Simulation summary

compound & symmetry & system & theory & remark & result \\
\hline
amorphous In-Ga-Zn oxide (In:Ga:Zn = 4:1:1) & - & In atom (bonded to 5 O; 3.25 Å from the defect) at interstitial H (charge +1; as a hydroxyl; nearest metals Zn at 2.5 Å, In at 2.6 Å, In at 2.6 Å, In at 3.3 Å and Zn at 3.4 Å) & r²SCAN & such values missed their lab check, which had only other elements; a learned potential made the glass & ¹¹⁵In quadrupolar coupling constant C_Q 155 MHz; electric field gradient asymmetry parameter 0.31 \\
RhCl adsorbed on Si-terminated MnP-type RhSi(011) (axes b < a < c) precovered with 3.8 Cl per nm² & - & 1.58 nm² cell & RPBE//rev-vdW-DF2 & the same calculation in rev-vdW-DF2 missed its lab check on clean surfaces; an adsorbed state may be short-lived & change in adsorbate binding energy from the clean surface (positive = weakened, negative = strengthened) 0.10 eV \\
m-zirconium dioxide & - & Si–O complex (Si_Zr–O_i), charge -1, spin 1/2, about C1 symmetry, nucleus: O with 3 Zr at 2.09 to 2.15 Å, 2.66 Å from the atom with the most spin & r²SCAN on HSE06 geometries & this charge is never the stable one & ¹⁷O quadrupolar coupling constant CQ 0.96 MHz; integrated spin magnetization in the atom's Voronoi volume 0.015 electrons \\
rhodium metal & Fm-3m, no. 225 & N adatom on the (111) surface, step-bound N* with 1 Rh_edge, 1 Rh_terrace and 2 Rh_foot as bonded neighbors, 1 N* per 8.0 Å of close-packed B step (triangular microfacet), unreconstructed vicinal (332), 12.3 Å terraces & PBEsol & - & Δz above the unrelaxed step-edge atoms -0.99 angstrom; in-plane offset Δx from the unrelaxed step edge in the step-down direction 1.57 angstrom; d_min(N-Rh) 1.94 angstrom \\
MgZnSe2 & P-4m2, no. 115 & Sn dopant on a Se site (SnSe), atomically ordered alloy & DD-RSH-CAM & - & full width at half maximum of the emission band at 300 K for electron capture at charge +1 0.45 eV \\
Mn_3 on the Ru(0001) surface with θ_H = 1 ML in fcc hollows & - & - & r²SCAN+rVV10 & this method missed its lab check; reactions weren't searched for, so a lower one may exist & ΔE (surface-bond-breaking vs lowest-energy intact configuration) -0.96 eV \\
rhenium & P63/mmc, no. 194 & iridium impurity atoms dissolved & optB86b-vdW on r²SCAN geometries & the same calculation in r2SCAN missed its lab check on differences between solutes & activation energy for vacancy-mediated diffusion at equilibrium, referenced to the most stable site 5.63 eV \\
MgO & Fm-3m & B on Mg's site next to Ga on Mg's site, in its lowest form at each charge & DD-r²SCAN & not checked against measurements & (+2/0) CTL above the VBM 6.45 eV; rate of change with pressure of ET − EV for the (+2/0) level 36 meV/GPa; d[EC − ε(+2/0)]/dP 29 meV/GPa \\